Computed values

Calculations on the carbon interstitial ($\mathrm{C_{i}}$) in β-Si$_{3}$N$_{4}$ (net spin 1 μB at charge +3 and 0 μB at charge +2, in a metastable form at charge +2) with r²SCAN (remark: such barriers missed their lab check, and real ones can be far lower) yield a classical hole trapping barrier from configuration-coordinate potential energy curves, defect charge +2 before capture of 0.41 eV.
Calculations on Si–Si bond oxidation in SiHF$_{2}$-SiH$_{3}$ (Si cluster model) by aqueous HO$_{2}$⁻ (3 further explicit waters, etchant at 1 mol/L, multistep oxidation) with ωB97M-V/SMD//B3LYP-D4 (remark: this method missed its lab check; no saddle was found, so a constrained structure stands in for it; in ωB97M-V/SMD it lies below a neighboring minimum, so is no barrier from that side) yield a free energy of the Si–O bond-forming transition state TS1 relative to the isolated reactants at 25 °C of 13.4 kJ/mol.
Calculations on SiH4 adsorbed on Si-terminated Mo3Si(110) with detailed balance with unit sticking on optB88-vdW//rev-vdW-DF2 (remark: the same calculation in rev-vdW-DF2 missed its lab check on binding energies) yield a log10(k$_{des}$/s⁻¹) at 200 °C of 3.5, a log10(k$_{des}$/s⁻¹) at 300 °C of 5.7 and a log10(k$_{des}$/s⁻¹) at 400 °C of 7.3.
Calculations on the isolated neutral Lu–Hf diatomic system (lowest electronic state found, relative to the separate atoms) with scalar-relativistic Hartree-Fock (remark: not checked against measurements; lacks spin-orbit coupling, which matters here) yield an E$_{int}$ at R = 1.8 Å of 9.237 eV, an E$_{int}$ at R = 2 Å of 4.305 eV, an E$_{int}$ at R = 2.2 Å of 1.843 eV and an E$_{int}$ at R = 2.4 Å of 0.383 eV.
Calculations on the isolated neutral K–Tc diatomic system (lowest electronic state found, relative to the separate atoms) with scalar-relativistic PBE0 (remark: not checked against measurements) yield an E$_{int}$ at R = 1.2 Å of 50.25 eV, an E$_{int}$ at R = 1.3 Å of 33.54 eV, an E$_{int}$ at R = 1.4 Å of 22.14 eV, an E$_{int}$ at R = 1.5 Å of 14.41 eV, an E$_{int}$ at R = 1.6 Å of 9.226 eV and an E$_{int}$ at R = 1.8 Å of 3.843 eV.
Calculations on the gas-phase dissociation n-C4H10 → C2H5 + C2H5 (parent molecule: butane) with ωB97M-V//ωB97X-D3(BJ) (remark: not checked against measurements) yield a bond dissociation energy (BDE) at 0 K of 3.69 eV.
With HSE06 on r2SCAN+rVV10 geometries, we obtain for wurtzite ZnO (stress-free, uniform polarization reversal through the layered hexagonal structure) (remark: not checked against measurements) an activation barrier for ferroelectric switching of 131.2 meV per formula unit.
Calculations on a substitutional arsenic impurity at the oxygen site ($\mathrm{As_{O}}$) in B-Ta$_{2}$O$_{5}$ (on the 8f site with 2 Ta neighbours at a mean 1.92 Å, in the growth that favours it most, with chemical potentials relative to the elements of 0 eV for As and -3.69 eV for O) with r2SCAN with HSE06 band edges (remark: an unsure finite-size correction; not checked against measurements) yield a defect formation energy ΔH$_{D}$,q (q = +5, E$_{F}$ = E$_{V}$) of -12.20 eV.